First-principles data

formula; symmetry; method; average volume per atom [Å³ per atom]
triclinic Ge34Sb5; P-1; r2SCAN+rVV10; 24